Computed values

trigonal In2Ga2As3Sb in P3m1, No. 156, +0.8% [1-100] uniaxial strain | PBEsol | volume per atom 27 Å³ per atom